DFT results

Task: estimate the r2SCAN result for FePd$_{3}$Au$_{2}$ (Cmmm).
Answer: volume 15.5 Å³/atom

Task: estimate the r²SCAN+rVV10 result for RbZnBr$_{3}$ (Cmc2$_{1}$).
Answer: volume 32.1 Å³/atom

Q: What does r²SCAN+rVV10 give for Sr$_{3}$Sc$_{2}$O$_{5}$Br$_{2}$ (I4/mmm)?
A: The volume is 17.4 Å³/atom.

Task: estimate the r2SCAN result for CsNaV$_{2}$O$_{6}$ (C2/c).
Answer: volume 18.6 Å³/atom